Calculated properties

reaction Rh(EtCp)(chd)* → Rh(cyclo[CH2CHCHCHCHCH])(EtCp)* + H* on Rh(111) precovered with 7.6 O per nm², 1.57 nm² cell, chd: 1,3-cyclohexadiene by RPBE//rev-vdW-DF2 (remark: the layer rearranges into a lower form than its reference; includes a transfer of charge that depends on the cell, and is probably overstated; the layer has a lower arrangement that the search missed; counts from the reactant's rearranged layer; the top may be too high, as its layer is in a higher form than the reactant's; the search may have missed a lower arrangement of the layer) => activation barrier from the adsorbed reactant 0.53 eV
C2H5(ads) → CH3(ads) + CH2(ads) on NiAl(100) with Al termination by optB88-vdW//rev-vdW-DF2 (remark: the same calculation in rev-vdW-DF2 missed its lab check) => activation barrier from the adsorbed reactant 1.72 eV
reaction Ru(cymene)(tmm)* → Ru(cymene)* + tmm* on Ru(0001) precovered with 5.0 O per nm², 1.59 nm² cell, cymene: p-cymene, tmm: trimethylenemethane by optB88-vdW//rev-vdW-DF2 (remark: the same calculation in rev-vdW-DF2 missed its lab check on clean surfaces' barriers; the path may rise further; only an estimate, as no saddle converged) => activation barrier from the adsorbed reactant 1.37 eV
the reaction Ir(MeCp)(cod)* → Ir(MeCp)* + cod* on Ir(111) precovered with 7.4 O per nm², 1.61 nm² cell, cod: 1,5-cyclooctadiene by optB88-vdW//rev-vdW-DF2 (remark: the same calculation in rev-vdW-DF2 missed its lab check on clean surfaces' barriers; includes a transfer of charge that depends on the cell, and is probably overstated; DFT didn't follow the whole path) => activation barrier from the adsorbed reactant 1.77 eV